Calculated properties

| compound | space group | system | functional | remark | defect formation energy [eV] |
|---|---|---|---|---|---|
| NbS5Se3W3 | P3m1 | neutral antisite Nb on the W sublattice (Nb_W) (site 3 of 3), supercell size: 36 atoms, reference: pure elements | DFT-LDA | doubtful: it includes the strain energy of another functional's geometry | -0.86 |
| GaMg3Sn4Sr2 | P-4m2 | neutral missing Sn atom (v_Sn) (site 3 of 3), supercell size: 30 atoms, reference: pure elements | r2SCAN meta-GGA | - | 1.53 |
| AlGe3Sr2Zn4 | P-4m2 | neutral missing Sr atom (v_Sr), supercell size: 30 atoms, reference: pure elements | r²SCAN+D3(BJ) | - | 3.38 |
| HfTaNbN3 | P3m1 | neutral O interstitial, 48-atom cell, from the pure elements | HSE06 hybrid DFT | doubtful: it includes the strain energy of another functional's geometry | 0.86 |